Calculated properties

## a-InGaZnO (In:Ga:Zn = 5:1:6), In atom (with a share of the trapped electrons; neighbours O at 2.20, 2.20, 2.21 and 2.60 Å; nearest metal In at 3.06 Å; 1.67 Å from the defect) at an O vacancy (charge 0; the missing O was bonded to 2 In and 2 Zn; nearest metals In at 1.7 Å, Zn at 1.7 Å, In at 2.4 Å, Zn at 2.7 Å and Zn at 3.1 Å)
r2SCAN meta-GGA results
remark: not checked against measurements; a learned potential made the glass; with the core hole its sign may differ
initial-state ΔBE(In 1s) vs. the In mean in the defect-free film: 0.32 eV
defect-induced initial-state shift in the In 1s binding energy of the same atom: 0.42 eV

## amorphous In-Ga oxide (In:Ga = 3:1), In atom (bonded to 5 O; 2.84 Å from the defect) at an O vacancy (charge +2; the missing O was bonded to 3 In; nearest metals In at 2.4 Å, In at 2.6 Å, In at 2.8 Å, In at 2.8 Å and Ga at 2.9 Å)
r2SCAN meta-GGA results
remark: not checked against measurements; a learned potential made the glass; without the cell's charged background, about 0.2 eV higher per unit of positive charge; with the core hole its sign may differ
initial-state ΔBE(In 1s) vs. the In mean in the defect-free film: 0.53 eV
defect-induced initial-state shift in the In 1s binding energy of the same atom: 0.15 eV

## amorphous In-Ga oxide (In:Ga = 2:1), In atom (bonded to 6 O; 3.36 Å from the defect) at an O vacancy (charge +2; the missing O was bonded to 2 In and 1 Ga; nearest metals Ga at 2.6 Å, In at 2.6 Å, In at 2.8 Å, In at 3.2 Å and In at 3.4 Å)
r2SCAN meta-GGA results
remark: not checked against measurements; a learned potential made the glass; includes a lasting rearrangement of the glass; without the cell's charged background, about 0.2 eV higher per unit of positive charge; with the core hole its sign may differ
initial-state ΔBE(In 1s) vs. the In mean in the defect-free film: 0.14 eV
defect-induced initial-state shift in the In 1s binding energy of the same atom: -0.07 eV

## amorphous In2O3, In atom (bonded to 4 O; 3.90 Å from the defect) at an O vacancy (charge +2; the missing O was bonded to 4 In; nearest metals In at 2.2 Å, In at 2.6 Å, In at 2.7 Å, In at 2.8 Å and In at 3.6 Å)
r2SCAN meta-GGA results
remark: not checked against measurements; a learned potential made the glass; includes a lasting rearrangement of the glass; without the cell's charged background, about 0.2 eV higher per unit of positive charge; with the core hole its sign may differ
initial-state ΔBE(In 1s) vs. the In mean in the defect-free film: 0.18 eV
defect-induced initial-state shift in the In 1s binding energy of the same atom: -0.16 eV

## a-InGaZnO (In:Ga:Zn = 2:1:3), In atom (bonded to 6 O; 3.50 Å from the defect) at an O vacancy holding one H (charge -1; as H on metal; the missing O was bonded to 2 In and 2 Zn; nearest metals Zn at 1.5 Å, In at 1.7 Å, Zn at 2.1 Å, In at 2.5 Å and In at 3.5 Å)
r2SCAN meta-GGA results
remark: not checked against measurements; a learned potential made the glass; it may ionize in a larger cell; metals trap two of the electrons, and in HSE06 such forms are almost never as stable as charge +1; without the cell's charged background, about 0.2 eV higher per unit of positive charge; with the core hole its sign may differ
initial-state ΔBE(In 1s) vs. the In mean in the defect-free film: -0.29 eV
defect-induced initial-state shift in the In 1s binding energy of the same atom: -0.08 eV

## amorphous In-Zn oxide (In:Zn = 2:1), In atom (bonded to 5 O; 2.97 Å from the defect) at interstitial H (charge -1; as H on metal; nearest metals Zn at 1.7 Å, In at 2.1 Å, In at 2.2 Å, In at 3.0 Å and In at 3.0 Å)
r2SCAN meta-GGA results
remark: not checked against measurements; a learned potential made the glass; usually not the lowest form at this charge; without the cell's charged background, about 0.2 eV higher per unit of positive charge; with the core hole its sign may differ
initial-state ΔBE(In 1s) vs. the In mean in the defect-free film: -0.14 eV
defect-induced initial-state shift in the In 1s binding energy of the same atom: 0.02 eV

## a-In-Zn-O (cation ratio In:Zn = 1:2), In atom (bonded to 5 O; to 6 O without the defect; 2.57 Å from the defect) at an O vacancy (charge +2; the missing O was bonded to 1 In and 3 Zn; nearest metals Zn at 2.1 Å, Zn at 2.3 Å, In at 2.6 Å, Zn at 2.9 Å and Zn at 2.9 Å)
r2SCAN meta-GGA results
remark: not checked against measurements; a learned potential made the glass; without the cell's charged background, about 0.2 eV higher per unit of positive charge; with the core hole its sign may differ
initial-state ΔBE(In 1s) vs. the In mean in the defect-free film: 0.45 eV
defect-induced initial-state shift in the In 1s binding energy of the same atom: 0.17 eV

## a-InGaZnO (In:Ga:Zn = 1:1:2), In atom (with a share of the trapped electrons; neighbours O at 2.17, 2.18, 2.50 and 2.53 Å; nearest metal Zn at 2.66 Å; 1.79 Å from the defect) at an O vacancy holding one H (charge -1; as H on metal; the missing O was bonded to 1 In and 3 Zn; nearest metals Zn at 1.7 Å, In at 1.8 Å, Zn at 2.2 Å, Zn at 2.5 Å and Zn at 3.5 Å)
r2SCAN meta-GGA results
remark: not checked against measurements; a learned potential made the glass; it may ionize in a larger cell; metals trap two of the electrons, and in HSE06 such forms are almost never as stable as charge +1; without the cell's charged background, about 0.2 eV higher per unit of positive charge; with the core hole its sign may differ
initial-state ΔBE(In 1s) vs. the In mean in the defect-free film: -0.02 eV
defect-induced initial-state shift in the In 1s binding energy of the same atom: -0.01 eV

## a-InGaZnO (In:Ga:Zn = 4:1:1), In atom (bonded to 5 O; 3.96 Å from the defect) at interstitial H (charge -1; as H on metal; nearest metals Ga at 1.6 Å, Zn at 1.8 Å, In at 2.5 Å, Zn at 2.7 Å and Ga at 3.1 Å)
r2SCAN meta-GGA results
remark: not checked against measurements; a learned potential made the glass; usually not the lowest form at this charge; includes a lasting rearrangement of the glass; without the cell's charged background, about 0.2 eV higher per unit of positive charge; with the core hole its sign may differ
initial-state ΔBE(In 1s) vs. the In mean in the defect-free film: 0.14 eV
defect-induced initial-state shift in the In 1s binding energy of the same atom: 0.06 eV

## amorphous In-Zn oxide (In:Zn = 5:1), In atom (with a share of the trapped electrons; neighbours O at 2.12, 2.13, 2.23 and 2.34 Å; nearest metal In at 2.90 Å; 1.53 Å from the defect) at an O vacancy (charge 0; the missing O was bonded to 3 In; nearest metals In at 1.5 Å, In at 1.9 Å, In at 2.7 Å, In at 2.8 Å and Zn at 2.9 Å)
r2SCAN meta-GGA results
remark: not checked against measurements; a learned potential made the glass; with the core hole its sign may differ
initial-state ΔBE(In 1s) vs. the In mean in the defect-free film: 0.77 eV
defect-induced initial-state shift in the In 1s binding energy of the same atom: 0.49 eV

## a-InGaZnO (In:Ga:Zn = 3:1:2), In atom (bonded to 6 O; 3.71 Å from the defect) at an O vacancy with one H 2.3 Å away (charge -1; as H on metal; the missing O was bonded to 3 In and 1 Ga; the metals nearest to the vacant site are Ga at 1.8 Å, In at 2.1 Å, In at 2.3 Å, In at 2.7 Å and Zn at 3.0 Å)
r2SCAN meta-GGA results
remark: not checked against measurements; a learned potential made the glass; the structure isn't a minimum in HSE06; it may ionize in a larger cell; metals trap two of the electrons, and in HSE06 such forms are almost never as stable as charge +1; without the cell's charged background, about 0.2 eV higher per unit of positive charge; with the core hole its sign may differ
initial-state ΔBE(In 1s) vs. the In mean in the defect-free film: -0.04 eV
defect-induced initial-state shift in the In 1s binding energy of the same atom: 0.10 eV

## a-In-Ga-O (cation ratio In:Ga = 1:2), In atom (bonded to 5 O; 3.50 Å from the defect) at an O vacancy holding two H (charge +2; as one H on metal and a hydroxyl; the missing O was bonded to 2 In and 1 Ga; nearest metals Ga at 1.9 Å, In at 2.3 Å, In at 2.4 Å, In at 3.4 Å and Ga at 3.5 Å)
r2SCAN meta-GGA results
remark: not checked against measurements; a learned potential made the glass; includes a lasting rearrangement of the glass; without the cell's charged background, about 0.2 eV higher per unit of positive charge; with the core hole its sign may differ
initial-state ΔBE(In 1s) vs. the In mean in the defect-free film: 0.16 eV
defect-induced initial-state shift in the In 1s binding energy of the same atom: 0.03 eV

## amorphous In-Ga-Zn oxide (In:Ga:Zn = 10:1:1), In atom (bonded to 5 O; 3.77 Å from the defect) at interstitial H (charge +1; as a hydroxyl; nearest metals In at 2.6 Å, Ga at 2.7 Å, In at 2.7 Å, In at 3.3 Å and In at 3.4 Å)
r2SCAN meta-GGA results
remark: not checked against measurements; a learned potential made the glass; includes a lasting rearrangement of the glass; without the cell's charged background, about 0.2 eV higher per unit of positive charge; with the core hole its sign may differ
initial-state ΔBE(In 1s) vs. the In mean in the defect-free film: -0.14 eV
defect-induced initial-state shift in the In 1s binding energy of the same atom: -0.06 eV

## amorphous In-Ga-Zn oxide (In:Ga:Zn = 3:2:1), In atom (bonded to 6 O; 3.80 Å from the defect) at interstitial H (charge +1; as a hydroxyl; nearest metals Zn at 2.3 Å, Ga at 2.4 Å, In at 2.6 Å, Ga at 3.0 Å and In at 3.0 Å)
r2SCAN meta-GGA results
remark: not checked against measurements; a learned potential made the glass; without the cell's charged background, about 0.2 eV higher per unit of positive charge; with the core hole its sign may differ
initial-state ΔBE(In 1s) vs. the In mean in the defect-free film: -0.15 eV
defect-induced initial-state shift in the In 1s binding energy of the same atom: 0.15 eV

## a-InGaZnO (In:Ga:Zn = 2:3:1), In atom (bonded to 6 O; to 5 O without the defect; 3.43 Å from the defect) at an O vacancy holding one H (charge +1; as H on metal; the missing O was bonded to 1 In, 2 Ga and 1 Zn; nearest metals Ga at 1.8 Å, Zn at 2.2 Å, In at 2.4 Å, Ga at 3.1 Å and Zn at 3.5 Å)
r2SCAN meta-GGA results
remark: not checked against measurements; a learned potential made the glass; includes a lasting rearrangement of the glass; without the cell's charged background, about 0.2 eV higher per unit of positive charge; with the core hole its sign may differ
initial-state ΔBE(In 1s) vs. the In mean in the defect-free film: 0.16 eV
defect-induced initial-state shift in the In 1s binding energy of the same atom: -0.02 eV

## a-InGaZnO (In:Ga:Zn = 5:1:3), In atom (neighbours O at 2.08, 2.11, 2.14, 2.17 and 2.21 Å; nearest metal Zn at 3.00 Å; 2.44 Å from the defect) at an O vacancy (charge +2; the missing O was bonded to 3 In and 1 Zn; nearest metals Zn at 2.2 Å, In at 2.4 Å, In at 2.5 Å, In at 2.6 Å and In at 3.0 Å)
r2SCAN meta-GGA results
remark: not checked against measurements; a learned potential made the glass; without the cell's charged background, about 0.2 eV higher per unit of positive charge; with the core hole its sign may differ
initial-state ΔBE(In 1s) vs. the In mean in the defect-free film: 0.54 eV
defect-induced initial-state shift in the In 1s binding energy of the same atom: 0.41 eV

## a-In-Zn-O (cation ratio In:Zn = 1:3), In atom (bonded to 5 O; 3.67 Å from the defect) at an O vacancy holding two H (charge 0; as two H on metals; the missing O was bonded to 3 In and 1 Zn; nearest metals In at 1.7 Å, Zn at 2.3 Å, In at 2.4 Å, In at 2.7 Å and In at 3.6 Å)
r2SCAN meta-GGA results
remark: not checked against measurements; a learned potential made the glass; with the core hole its sign may differ
initial-state ΔBE(In 1s) vs. the In mean in the defect-free film: -0.06 eV
defect-induced initial-state shift in the In 1s binding energy of the same atom: 0.08 eV

## a-In-Ga-O (cation ratio In:Ga = 1:5), In atom (with a share of the trapped electrons; neighbours O at 2.09, 2.18, 2.23 and 2.42 Å; nearest metal Ga at 2.58 Å; 3.24 Å from the defect) at an O vacancy holding one H (charge -1; as H on metal; the missing O was bonded to 3 Ga; nearest metals Ga at 1.7 Å, Ga at 1.8 Å, Ga at 2.2 Å, In at 3.2 Å and Ga at 3.4 Å)
r2SCAN meta-GGA results
remark: not checked against measurements; a learned potential made the glass; metals trap two of the electrons, and in HSE06 such forms are almost never as stable as charge +1; without the cell's charged background, about 0.2 eV higher per unit of positive charge; with the core hole its sign may differ
initial-state ΔBE(In 1s) vs. the In mean in the defect-free film: 0.13 eV
defect-induced initial-state shift in the In 1s binding energy of the same atom: 0.50 eV

## a-InGaZnO (In:Ga:Zn = 1:4:1), In atom (bonded to 5 O; to 6 O without the defect; 2.32 Å from the defect) at an O vacancy (charge 0; the missing O was bonded to 1 In, 2 Ga and 1 Zn; nearest metals Ga at 1.5 Å, Zn at 1.8 Å, In at 2.3 Å, Ga at 2.8 Å and Zn at 3.1 Å)
r2SCAN meta-GGA results
remark: not checked against measurements; a learned potential made the glass; with the core hole its sign may differ
initial-state ΔBE(In 1s) vs. the In mean in the defect-free film: 0.22 eV
defect-induced initial-state shift in the In 1s binding energy of the same atom: 0.25 eV

## a-In-Ga-O (cation ratio In:Ga = 1:1), In atom (bonded to 6 O; 3.06 Å from the defect) at interstitial H (charge -1; as H on metal; nearest metals In at 1.8 Å, In at 2.1 Å, In at 3.1 Å, Ga at 3.3 Å and Ga at 3.3 Å)
r2SCAN meta-GGA results
remark: not checked against measurements; a learned potential made the glass; usually not the lowest form at this charge; includes a lasting rearrangement of the glass; without the cell's charged background, about 0.2 eV higher per unit of positive charge; with the core hole its sign may differ
initial-state ΔBE(In 1s) vs. the In mean in the defect-free film: 0.11 eV
defect-induced initial-state shift in the In 1s binding energy of the same atom: 0.09 eV

## a-InGaZnO (In:Ga:Zn = 4:2:3), In atom (with a share of the trapped electrons; neighbours O at 2.13, 2.18, 2.36, 2.38 and 2.58 Å; nearest metal In at 2.84 Å; 1.78 Å from the defect) at an O vacancy holding one H (charge -1; as H on metal; the missing O was bonded to 2 In and 1 Ga; nearest metals In at 1.8 Å, In at 1.8 Å, Ga at 2.1 Å, In at 3.1 Å and Ga at 3.2 Å)
r2SCAN meta-GGA results
remark: not checked against measurements; a learned potential made the glass; it may ionize in a larger cell; metals trap two of the electrons, and in HSE06 such forms are almost never as stable as charge +1; without the cell's charged background, about 0.2 eV higher per unit of positive charge; with the core hole its sign may differ
initial-state ΔBE(In 1s) vs. the In mean in the defect-free film: 0.15 eV
defect-induced initial-state shift in the In 1s binding energy of the same atom: 0.09 eV

## a-InGaZnO (In:Ga:Zn = 1:3:2), In atom (with a share of the trapped electrons; neighbours O at 2.12, 2.15, 2.21 and 2.23 Å; nearest metal In at 2.74 Å; 3.24 Å from the defect) at interstitial H (charge -1; as a hydroxyl; nearest metals Ga at 2.3 Å, Zn at 2.5 Å, Zn at 3.0 Å, In at 3.2 Å and Zn at 3.4 Å)
r2SCAN meta-GGA results
remark: not checked against measurements; a learned potential made the glass; metals trap two of the electrons, and in HSE06 such forms are almost never as stable as charge +1; without the cell's charged background, about 0.2 eV higher per unit of positive charge; with the core hole its sign may differ
initial-state ΔBE(In 1s) vs. the In mean in the defect-free film: -0.06 eV
defect-induced initial-state shift in the In 1s binding energy of the same atom: -0.21 eV

## amorphous In-Zn oxide (In:Zn = 1:1), In atom (bonded to 4 O; to 5 O without the defect; 3.81 Å from the defect) at an O vacancy (charge +2; the missing O was bonded to 3 In and 1 Zn; nearest metals In at 2.0 Å, Zn at 2.2 Å, In at 2.4 Å, In at 2.5 Å and In at 3.5 Å)
r2SCAN meta-GGA results
remark: not checked against measurements; a learned potential made the glass; without the cell's charged background, about 0.2 eV higher per unit of positive charge; with the core hole its sign may differ
initial-state ΔBE(In 1s) vs. the In mean in the defect-free film: 0.73 eV
defect-induced initial-state shift in the In 1s binding energy of the same atom: 0.16 eV

## a-InGaZnO (In:Ga:Zn = 3:1:1), In atom (bonded to 6 O; 3.21 Å from the defect) at an O vacancy (charge +2; the missing O was bonded to 2 In and 1 Ga; nearest metals Ga at 1.7 Å, In at 2.1 Å, In at 2.3 Å, In at 3.2 Å and Ga at 3.3 Å)
r2SCAN meta-GGA results
remark: not checked against measurements; a learned potential made the glass; without the cell's charged background, about 0.2 eV higher per unit of positive charge; with the core hole its sign may differ
initial-state ΔBE(In 1s) vs. the In mean in the defect-free film: -0.18 eV
defect-induced initial-state shift in the In 1s binding energy of the same atom: 0.03 eV